DFT results

wolframite InTaO4 in P2/c / DFT (r2SCAN) / E$_{form}$ -2.66 eV atom⁻¹
Hf$_2$TiS$_2$Se$_4$ in P$\bar{3}$m1 / r2SCAN+rVV10 / E$_{form}$ -1.52 eV atom⁻¹
In$_2$AgSb (indium silver antimonide) in Amm2 / PET-MAD-S 1.6 (machine-learned potential) / E$_{form}$ 0.01 eV atom⁻¹
Pt$_4$Cd$_2$InGa intermetallic in P4/mmm / DFT (PBEsol) / E$_{form}$ -0.43 eV atom⁻¹
CaAl$_2$Bi$_2$ intermetallic in P6$_3$/mmc / DFT (PBEsol) / E$_{form}$ -0.22 eV atom⁻¹
Ta$_4$Nb$_2$C$_3$ (tantalum niobium carbide) in P3m1 / r2SCAN+rVV10 / E$_{form}$ -0.70 eV atom⁻¹
Sn5Ge10C in P3m1 / MACE-MPA-0 (machine-learned potential) / E$_{form}$ 0.25 eV atom⁻¹
Au$_2$GeS$_3$ in Imm2 / DFT (r2SCAN) (remark: doubtful: it includes the strain energy of another functional's geometry) / E$_{form}$ -0.05 eV atom⁻¹
GaN$_4$ (gallium nitride) in C2/m / r2SCAN+D3(BJ) / E$_{form}$ 0.52 eV atom⁻¹
Sc5HfN6 in C2/m / TM (remark: doubtful: it includes the strain energy of another functional's geometry) / E$_{form}$ -2.06 eV atom⁻¹
MnCo$_4$Ga$_5$ intermetallic in P4/mmm / PET-OMat-S (machine-learned potential) / E$_{form}$ -0.24 eV atom⁻¹
CrB-type VB in Cmcm / DFT (PBEsol) / E$_{form}$ -0.91 eV atom⁻¹ [experimental value: formation enthalpy = -138.49 kJ/mol (298 K)]
VMoCu$_{14}$ intermetallic in Imm2 / SOGGA (remark: doubtful: it includes the strain energy of another functional's geometry) / E$_{form}$ 0.19 eV atom⁻¹
ZnCrF6 in R-3 / DFT (r2SCAN) / E$_{form}$ -2.69 eV atom⁻¹
MgCdCu2Te4 in I-4m2 / hybrid DFT (HSE06) (remark: doubtful: it includes the strain energy of another functional's geometry) / E$_{form}$ -0.25 eV atom⁻¹
C$_4$Br$_6$ in C2/m / PET-MAD-S 1.6+D3(BJ) (machine-learned potential) / E$_{form}$ 0.25 eV atom⁻¹
C$_4$H$_{10}$N$_4$Se$_2$ in P2$_1$/c / DFT (LDA) (remark: doubtful: it includes the strain energy of another functional's geometry) / E$_{form}$ -0.28 eV atom⁻¹
Au2AgCo2Zn2 in C2/m / DFT (r2SCAN) / E$_{form}$ 0.01 eV atom⁻¹
C$_4$H$_6$Cl$_{10}$Sn$_4$ in P$\bar{1}$ / r2SCAN+D3(BJ) / E$_{form}$ -0.61 eV atom⁻¹
Ti$_6$RuTeSe in P$\bar{6}$ / DFT (LDA) (remark: doubtful: it includes the strain energy of another functional's geometry) / E$_{form}$ -0.59 eV atom⁻¹
Cd5Zn2S6Se in R3m / DFT (PBEsol) / E$_{form}$ -0.64 eV atom⁻¹
Mg$_7$SnO$_8$ (magnesium tin oxide) in R$\bar{3}$m / DFT (r2SCAN) / E$_{form}$ -2.70 eV atom⁻¹
HfTaSe$_3$Te in P3m1 / hybrid DFT (HSE06) (remark: doubtful: it includes the strain energy of another functional's geometry) / E$_{form}$ -1.06 eV atom⁻¹
Cr$_2$Te$_3$ (chromium(III) telluride) in R$\bar{3}$ / DFT (r2SCAN) / E$_{form}$ -0.46 eV atom⁻¹
CaLa$_3$Au$_2$Si$_2$ (calcium lanthanum gold silicide) in P1 / DFT (PBEsol) / E$_{form}$ -0.70 eV atom⁻¹
Au$_4$MnTe$_4$ (gold manganese telluride) in I$\bar{4}$2m / DFT (PBEsol) / E$_{form}$ 0.02 eV atom⁻¹
Zr$_2$Ru$_3$Ni intermetallic in R$\bar{3}$m / DFT (r2SCAN) / E$_{form}$ -0.40 eV atom⁻¹
Mn7Fe2O6 in C2/m / hybrid DFT (HSE06) (remark: doubtful: the run may have ended in a false, metastable or unconverged electronic or spin state) / E$_{form}$ -1.14 eV atom⁻¹
ScMgAg$_2$Au$_3$ intermetallic in C2 / MACE-MPA-0 (machine-learned potential) / E$_{form}$ -0.38 eV atom⁻¹
Y2ScInN in P4/mmm / DFT (PBEsol) / E$_{form}$ -1.15 eV atom⁻¹
ordered Mo$_{0.25}$W$_{0.75}$Te$_2$ in P$\bar{1}$ / r2SCAN+D3(BJ)-ATM (remark: doubtful: it includes the strain energy of another functional's geometry) / E$_{form}$ -0.16 eV atom⁻¹
Ba$_2$Si$_3$O$_8$ (dibarium trisilicate) in C2/m / DFT (PBEsol) / E$_{form}$ -2.81 eV atom⁻¹ [experimental value: Ba2Si3O8 (P21/c): formation enthalpy = -1000.2 kcal/mol (298 K)]